Calculations on tetragonal ordered CdS$_{0.2}$Se$_{0.8}$ in I-4m2, no. 119 with PET-MAD-S 1.6 (machine-learned potential) yield a shear modulus (VRH average) of 15.34 GPa, a Young's modulus (Voigt–Reuss–Hill average) of 41.79 GPa, a C11 of 76.09 GPa, a C12 of 30.72 GPa, a C13 of 44.67 GPa and a C33 of 61.24 GPa.
With PBEsol, we obtain for Sr2Ca2SiGe in Imma a shear modulus (VRH average) of 20.07 GPa, a Young's modulus (Voigt–Reuss–Hill average) of 50.28 GPa, a Γ-point frequency of the computational cell's topmost phonon branch of 250.2 cm^-1, a mixing enthalpy with respect to P4/nmm SrCaGe and P4/nmm SrCaSi of 0.162 meV/atom, a ν$_{VRH}$ of 0.253 and a polycrystalline P-wave velocity of 4.327 km/s.
Calculations on tetragonal Fe$_3$CoNi$_{12}$ in P4/mmm, no. 123 with MACE-MPA-0 (machine-learned potential) yield a shear modulus (VRH average) of 104.2 GPa, a Young's modulus (Voigt–Reuss–Hill average) of 268.8 GPa, a C11 of 307.8 GPa, a C12 of 166.1 GPa, a C13 of 165.8 GPa and a C33 of 307.8 GPa.
With Stillinger-Weber (force field), we obtain for tetragonal ordered CdSe$_{0.5}$Te$_{0.5}$ in I-42d, no. 122 a shear modulus (VRH average) of 24.59 GPa, a Young's modulus (Voigt–Reuss–Hill average) of 62.94 GPa, a C11 of 74.00 GPa, a C12 of 34.73 GPa, a C13 of 34.40 GPa and a C33 of 73.01 GPa.
Calculations on tetragonal Cr$_8$Co in I4/mmm, no. 139 with MEAM (force field) yield a shear modulus (VRH average) of 103.8 GPa, a Young's modulus (Voigt–Reuss–Hill average) of 263.0 GPa, a C11 of 294.6 GPa, a C12 of 128.9 GPa, a C13 of 124.7 GPa and a C33 of 346.1 GPa.
With PET-OMAD-S (machine-learned potential), we obtain for Na2Nb2Se3S in P3m1 a shear modulus (VRH average) of 40.49 GPa, a Young's modulus (Voigt–Reuss–Hill average) of 101.2 GPa, a C11 of 133.0 GPa, a C12 of 49.39 GPa, a C13 of 33.22 GPa and a C33 of 112.2 GPa.
Calculations on tetragonal ThRh$_2$B$_2$C in I4/mmm, no. 139 with MACE-MPA-0 (machine-learned potential) yield a shear modulus (VRH average) of 66.23 GPa, a Young's modulus (Voigt–Reuss–Hill average) of 178.3 GPa, a C11 of 285.4 GPa, a C12 of 184.0 GPa, a C13 of 120.8 GPa and a C33 of 318.6 GPa.
Calculations on Co2Cu5 in R-3m with MEAM (force field) yield a shear modulus (VRH average) of 58.33 GPa, a Young's modulus (Voigt–Reuss–Hill average) of 156.2 GPa, a C11 of 262.3 GPa, a C12 of 123.2 GPa, a C13 of 104.8 GPa and a C33 of 263.9 GPa.
Calculations on monoclinic NbMo$_3$W$_2$CN$_5$ in Pm, no. 6 with PET-MAD-S 1.6 (machine-learned potential) yield a shear modulus (VRH average) of 129.4 GPa, a Young's modulus (Voigt–Reuss–Hill average) of 336.8 GPa, a Γ-point frequency of the computational cell's topmost phonon branch of 569.1 cm^-1, a mixing enthalpy with respect to Pm NbW$_5$CN$_5$ and Pm NbMo$_5$CN$_5$ of -7.139 meV/atom, a ν$_{VRH}$ of 0.301 and a polycrystalline P-wave velocity of 6.389 km/s.
With MACE-MPA-0 (machine-learned potential), we obtain for Mg2CdZn2Se5 in Imm2 a shear modulus (VRH average) of 18.92 GPa, a Young's modulus (Voigt–Reuss–Hill average) of 50.13 GPa, a ν$_{VRH}$ of 0.325, a polycrystalline P-wave velocity of 4.103 km/s, a speed of sound (shear waves, polycrystal) of 2.090 km/s and a Θ$_D$ (elastic) of 234.4 K.
Calculations on orthorhombic ScPd$_4$Au in Cmmm, no. 65 with PET-OMAD-S (machine-learned potential) yield a shear modulus (VRH average) of 60.65 GPa, a Young's modulus (Voigt–Reuss–Hill average) of 161.8 GPa, a ν$_{VRH}$ of 0.334, a polycrystalline P-wave velocity of 4.508 km/s, a speed of sound (shear waves, polycrystal) of 2.252 km/s and a Θ$_D$ (elastic) of 302.0 K.
Calculations on rhombohedral VHf$_2$TaC$_4$ in R-3m, no. 166 with PET-OMAD-S (machine-learned potential) yield a shear modulus (VRH average) of 181.3 GPa, a Young's modulus (Voigt–Reuss–Hill average) of 443.5 GPa, a C11 of 494.9 GPa, a C12 of 139.5 GPa, a C13 of 165.1 GPa and a C33 of 473.9 GPa.
With PBEsol, we obtain for Cs3RbAg2Bi2 in Pm a shear modulus (VRH average) of 5.54 GPa, a Young's modulus (Voigt–Reuss–Hill average) of 14.71 GPa and a ν$_{VRH}$ of 0.327.
With PET-OMAD-S (machine-learned potential), we obtain for monoclinic Hg$_2$Zn$_3$Cd$_5$S$_4$Se$_6$ in Cm, no. 8 a shear modulus (VRH average) of 18.43 GPa, a Young's modulus (Voigt–Reuss–Hill average) of 49.89 GPa, a Γ-point frequency of the computational cell's topmost phonon branch of 305.2 cm^-1, a mixing enthalpy with respect to R3m HgZn$_4$S$_2$Se$_3$ and R3m HgCd$_4$S$_2$Se$_3$ of 7.302 meV/atom, a ν$_{VRH}$ of 0.354 and a polycrystalline P-wave velocity of 3.732 km/s.
With SevenNet-l3i5 (machine-learned potential), we obtain for tetragonal TiCu$_2$Ge in P4/mmm, no. 123 a shear modulus (VRH average) of 43.07 GPa, a Young's modulus (Voigt–Reuss–Hill average) of 116.0 GPa, a C11 of 177.5 GPa, a C12 of 131.3 GPa, a C13 of 95.52 GPa and a C33 of 151.3 GPa.
With PBEsol, we obtain for monoclinic Cu$_2$In$_2$S$_3$Te in C2, no. 5 a shear modulus (VRH average) of 24.49 GPa, a Young's modulus (Voigt–Reuss–Hill average) of 65.60 GPa and a ν$_{VRH}$ of 0.340.
Calculations on monoclinic IrInO$_4$ in P2/c, no. 13 with SevenNet-l3i5 (machine-learned potential) yield a shear modulus (VRH average) of 53.19 GPa, a Young's modulus (Voigt–Reuss–Hill average) of 143.3 GPa, a ν$_{VRH}$ of 0.347, a polycrystalline P-wave velocity of 5.197 km/s, a speed of sound (shear waves, polycrystal) of 2.513 km/s and a Θ$_D$ (elastic) of 365.4 K.
Calculations on orthorhombic Ca$_3$PClIBr in Pmmm, no. 47 with PET-OMAD-S (machine-learned potential) yield a shear modulus (VRH average) of 24.45 GPa, a Young's modulus (Voigt–Reuss–Hill average) of 60.31 GPa, a Γ-point frequency of the computational cell's topmost phonon branch of 259.5 cm^-1, a ν$_{VRH}$ of 0.233, a polycrystalline P-wave velocity of 4.644 km/s and a speed of sound (shear waves, polycrystal) of 2.740 km/s.
Calculations on trigonal Ir$_2$InO$_6$ in P-31m, no. 162 with SevenNet-l3i5 (machine-learned potential) (remark: doubtful: the cell is unstable against strain in DFT) yield a shear modulus (VRH average) of 39.40 GPa, a Young's modulus (Voigt–Reuss–Hill average) of 107.4 GPa, a C11 of 219.3 GPa, a C12 of 134.7 GPa, a C13 of 102.4 GPa and a C33 of 130.4 GPa.
Calculations on orthorhombic ordered Cd$_{0.25}$Hg$_{0.75}$Te in Pmn2$_1$, no. 31 with PET-MAD-S 1.6 (machine-learned potential) yield a shear modulus (VRH average) of 13.66 GPa, a Young's modulus (Voigt–Reuss–Hill average) of 36.72 GPa, a ν$_{VRH}$ of 0.344, a polycrystalline P-wave velocity of 2.833 km/s, a speed of sound (shear waves, polycrystal) of 1.381 km/s and a Θ$_D$ (elastic) of 140.6 K.
Calculations on monoclinic Ba$_3$Mg$_3$Au$_6$ZnCd$_2$ in C2, no. 5 with SevenNet-l3i5 (machine-learned potential) yield a shear modulus (VRH average) of 11.78 GPa, a Young's modulus (Voigt–Reuss–Hill average) of 32.42 GPa, a Γ-point frequency of the computational cell's topmost phonon branch of 227.0 cm^-1, a mixing enthalpy with respect to C2 BaMgAu$_2$Zn and C2 BaMgAu$_2$Cd of 4.442 meV/atom, a ν$_{VRH}$ of 0.376 and a polycrystalline P-wave velocity of 2.668 km/s.
Calculations on orthorhombic RbAgO$_2$ in Cmcm, no. 63 with MACE-MPA-0 (machine-learned potential) yield a shear modulus (VRH average) of 14.99 GPa, a Young's modulus (Voigt–Reuss–Hill average) of 39.16 GPa, a ν$_{VRH}$ of 0.306, a polycrystalline P-wave velocity of 3.552 km/s, a speed of sound (shear waves, polycrystal) of 1.877 km/s and a Θ$_D$ (elastic) of 223.0 K.
With SevenNet-l3i5 (machine-learned potential), we obtain for rhombohedral Ti$_4$Mo$_3$ in R-3m, no. 166 a shear modulus (VRH average) of 21.13 GPa, a Young's modulus (Voigt–Reuss–Hill average) of 60.97 GPa, a C11 of 208.9 GPa, a C12 of 174.5 GPa, a C13 of 154.5 GPa and a C33 of 220.8 GPa.
With PET-OMAD-S (machine-learned potential), we obtain for monoclinic SrScCuTe$_3$ in P2$_1$/m, no. 11 a shear modulus (VRH average) of 22.57 GPa, a Young's modulus (Voigt–Reuss–Hill average) of 57.09 GPa, a ν$_{VRH}$ of 0.265, a polycrystalline P-wave velocity of 3.500 km/s, a speed of sound (shear waves, polycrystal) of 1.980 km/s and a Θ$_D$ (elastic) of 216.3 K.
With PET-OMat-S (machine-learned potential), we obtain for Au5Ag6Cu in Immm a shear modulus (VRH average) of 22.67 GPa, a Young's modulus (Voigt–Reuss–Hill average) of 63.57 GPa, a ν$_{VRH}$ of 0.402, a polycrystalline P-wave velocity of 3.202 km/s, a speed of sound (shear waves, polycrystal) of 1.295 km/s and a Θ$_D$ (elastic) of 168.6 K.
With SevenNet-l3i5 (machine-learned potential), we obtain for Zr2PtPd in Pmn21 a shear modulus (VRH average) of 25.91 GPa, a Young's modulus (Voigt–Reuss–Hill average) of 73.23 GPa, a ν$_{VRH}$ of 0.413, a polycrystalline P-wave velocity of 4.105 km/s, a speed of sound (shear waves, polycrystal) of 1.577 km/s and a Θ$_D$ (elastic) of 198.6 K.
With PET-MAD-S 1.6 (machine-learned potential), we obtain for Nb12Bi3Sb in Fm-3 a shear modulus (VRH average) of 78.84 GPa, a Young's modulus (Voigt–Reuss–Hill average) of 199.9 GPa, a Γ-point frequency of the computational cell's topmost phonon branch of 220.8 cm^-1, a mixing enthalpy with respect to Pm-3n Nb$_3$Bi and Pm-3n Nb$_3$Sb of -0.957 meV/atom, a ν$_{VRH}$ of 0.268 and a polycrystalline P-wave velocity of 4.942 km/s.
With GFN1-xTB (tight binding), we obtain for tetragonal Si$_2$Ge in P4$_3$2$_1$2, no. 96 a shear modulus (VRH average) of 38.54 GPa, a Young's modulus (Voigt–Reuss–Hill average) of 95.27 GPa, a C11 of 146.3 GPa, a C12 of 30.80 GPa, a C13 of 32.73 GPa and a C33 of 78.00 GPa.
Calculations on hexagonal Mg$_3$YCu$_3$ in P6$_3$/m, no. 176 with PET-MAD-S 1.6 (machine-learned potential) yield a shear modulus (VRH average) of 20.28 GPa, a Young's modulus (Voigt–Reuss–Hill average) of 53.75 GPa, a C11 of 60.81 GPa, a C12 of 33.51 GPa, a C13 of 53.05 GPa and a C33 of 104.0 GPa.
Calculations on monoclinic Hg$_2$ZnTe$_3$ in Cc, no. 9 with PET-OMAD-S (machine-learned potential) yield a shear modulus (VRH average) of 14.33 GPa, a Young's modulus (Voigt–Reuss–Hill average) of 38.70 GPa, a ν$_{VRH}$ of 0.350, a polycrystalline P-wave velocity of 2.919 km/s, a speed of sound (shear waves, polycrystal) of 1.401 km/s and a Θ$_D$ (elastic) of 147.4 K.
With SevenNet-l3i5 (machine-learned potential), we obtain for orthorhombic Pd$_4$Ag$_3$ in Immm, no. 71 a shear modulus (VRH average) of 42.70 GPa, a Young's modulus (Voigt–Reuss–Hill average) of 116.0 GPa, a ν$_{VRH}$ of 0.358, a polycrystalline P-wave velocity of 4.233 km/s, a speed of sound (shear waves, polycrystal) of 1.988 km/s and a Θ$_D$ (elastic) of 261.9 K.
With SevenNet-0 (machine-learned potential), we obtain for Co4Se7S in R3 a shear modulus (VRH average) of 42.59 GPa, a Young's modulus (Voigt–Reuss–Hill average) of 113.3 GPa, a Γ-point frequency of the computational cell's topmost phonon branch of 233.0 cm^-1, a mixing enthalpy with respect to Pa-3 CoS$_2$ and Pa-3 CoSe$_2$ of 14.19 meV/atom, a ν$_{VRH}$ of 0.330 and a polycrystalline P-wave velocity of 4.914 km/s.